Computed values

Within r²SCAN+rVV10, the reaction O-H* + MoCl5 → O-MoCl4* + HCl at a full inhibitor layer of butanoic acid (bound by nPrCOOH + OH* → C4H7O2* + H2O; 3.4 per nm²) on amorphous SiO2 with 4.1 OH per nm² (1.45 nm² cell) (remark: an unconfirmed saddle; one patch of a glass that a learned potential made; the slab has a lower form) is found to have a Bader charge of the reacting O atom at the transition state of -1.39 e, a Bader charge of the reacting H atom at the transition state of 0.52 e, a Bader charge of the reacting Mo atom at the transition state of 2.15 e and a Bader charge of the reacting Cl atom at the transition state of -0.48 e.